Simulation summary

Task: estimate the LAK result for monoclinic CdZn2HgSe3Te [#8] (remark: doubtful: it includes the strain energy of another functional's geometry).
Answer: energy of mixing from CdZn3Se3Te and CdHg3Se3Te in the Cm structure 2.377 meV/atom

Task: estimate the MS-B86bl result for CdZnHg2Se3Te [Cm] (remark: doubtful: it includes the strain energy of another functional's geometry).
Answer: energy of mixing from CdZn3Se3Te and CdHg3Se3Te in the Cm structure 10.69 meV/atom